Calculated properties

Task: estimate the r2SCAN+rVV10 result for monoclinic Ca$_{5}$Au$_{2}$(312) surface [C2/c, no. 15].
Answer: work function Φ 2.9 eV

Q: What does r2SCAN give for orthorhombic Fe$_{5}$Al$_{6}$(114) surface [Immm, no. 71]?
A: The work function Φ is 4.3 eV.

Task: estimate the r2SCAN result for trigonal Mn$_{4}$FeGe$_{3}$(2$\bar{1}$$\bar{1}$2) surface [P$\bar{3}$1m, no. 162].
Answer: work function Φ 4.3 eV

Task: estimate the r2SCAN result for the (111) surface of DyCd [Pm-3m].
Answer: work function Φ 3.3 eV

Q: What does r2SCAN give for monoclinic HfTa$_{3}$N$_{6}$(30$\bar{1}$) surface [P2$_{1}$/m, no. 11]?
A: The work function Φ is 4.8 eV.

Q: What does PBEsol give for C49 HfSi$_{2}$(021) surface [Cmcm, no. 63]?
A: The work function Φ is 4.8 eV.
In the lab, HfSi2 (Cmcm) shows a work function of 4.51 eV (298 K).

Q: What does r2SCAN+rVV10 give for tetragonal Y$_{4}$Se$_{7}$(001) surface [P$\bar{4}$2m, no. 111]?
A: The work function Φ is 5.1 eV.

Q: What does r2SCAN give for the (103) surface of La3As2Se [Immm]?
A: The work function Φ is 2.7 eV.

Task: estimate the r2SCAN result for orthorhombic TiW$_{2}$Re(015) surface [Immm, no. 71].
Answer: work function Φ 4.1 eV

Task: estimate the r2SCAN result for tetragonal Zr$_{2}$N(310) surface [P4$_{2}$/mnm, no. 136].
Answer: work function Φ 3.8 eV

Task: estimate the r2SCAN result for orthorhombic Rh$_{2}$ZrSi(111) surface [Pnma, no. 62].
Answer: work function Φ 4.2 eV

Task: estimate the r2SCAN result for the (011) surface of Ca3IrSi3 [Cmcm].
Answer: work function Φ 2.5 eV

Q: What does r2SCAN give for the (130) surface of TmTa2N4 [Cmcm]?
A: The work function Φ is 2.5 eV.

Task: estimate the r2SCAN+rVV10 result for tetragonal Y$_{5}$GaTe$_{4}$(310) surface [I4/m, no. 87].
Answer: work function Φ 3.3 eV

Q: What does r2SCAN give for tetragonal Hf$_{4}$GaSi(102) surface [P4/mcc, no. 124]?
A: The work function Φ is 3.7 eV.

Q: What does r2SCAN give for the (331) surface of Co [Fm-3m]?
A: The work function Φ is 4.6 eV.
Experimentally, Co (fcc, Fm-3m) has a work function of 5 eV.

Q: What does r2SCAN give for monoclinic Y$_{3}$Pt$_{4}$Ge$_{6}$(011) surface [P2$_{1}$/m, no. 11]?
A: The work function Φ is 3.6 eV.

Q: What does r2SCAN give for tetragonal Sc$_{2}$PdAl(101) surface [P4/mmm, no. 123]?
A: The work function Φ is 3.6 eV.

Q: What does r2SCAN give for hexagonal CaNi$_{2}$Sn(0001) surface [P6$_{3}$/mmc, no. 194] (spin-paired calculation)?
A: The work function Φ is 2.0 eV.

Q: What does r2SCAN give for tetragonal KBrO$_{4}$(121) surface [I4$_{1}$/a, no. 88]?
A: The work function Φ is 5.5 eV.

Q: What does r2SCAN give for orthorhombic HfPdAu$_{2}$(011) surface [Pmmn, no. 59]?
A: The work function Φ is 4.8 eV.

Q: What does PBEsol give for orthorhombic YCrB$_{4}$(211) surface [Pbam, no. 55]?
A: The work function Φ is 4.1 eV.

Q: What does r2SCAN+rVV10 give for the (011) surface of Sr2Pt2Cd [Immm]?
A: The work function Φ is 3.3 eV.

Q: What does r2SCAN give for the (110) surface of Sc12Ni6In [Im-3]?
A: The work function Φ is 3.8 eV.

Q: What does r2SCAN+rVV10 give for rhombohedral MgZr$_{2}$(10$\bar{1}$4) surface [R$\bar{3}$m, no. 166]?
A: The work function Φ is 3.9 eV.

Q: What does r2SCAN give for the (10-12) surface of Sc3SnN2 [P63/mmc]?
A: The work function Φ is 3.2 eV.

Q: What does r2SCAN give for tetragonal Sm$_{2}$Pd$_{2}$In(211) surface [P4/mbm, no. 127]?
A: The work function Φ is 3.4 eV.

Task: estimate the r2SCAN result for rhombohedral Sc$_{2}$Ni$_{3}$Be(20$\bar{2}$5) surface [R$\bar{3}$m, no. 166] (spin-paired calculation).
Answer: work function Φ 3.6 eV

Task: estimate the r2SCAN+rVV10 result for orthorhombic CaRhBi(100) surface [Pnma, no. 62].
Answer: work function Φ 4.1 eV

Q: What does r2SCAN give for the (321) surface of Nb3Pd [Pm-3n]?
A: The work function Φ is 3.9 eV.

Task: estimate the r2SCAN result for orthorhombic Mg$_{7}$In$_{5}$(201) surface [Cmmm, no. 65].
Answer: work function Φ 3.8 eV

Q: What does r2SCAN give for tetragonal Hf$_{2}$CuGe$_{2}$(201) surface [P4/mbm, no. 127]?
A: The work function Φ is 4.3 eV.